First-principles data

r2SCAN gives Cu8As3Se (Pmma) a magnetic moment of 0.0 μB per atom. r2SCAN predicts that MgAgPS4 (Pna2_1) has a shear modulus of 16 GPa and a Young's modulus of 43 GPa. r2SCAN predicts that the (110) surface of SrPoO3 (P212121) has an ionization energy of 4.1 eV. r2SCAN predicts that ordered MgSe0.5S0.5 (Pmc2_1) has a calculated least direct gap of 3.68 eV.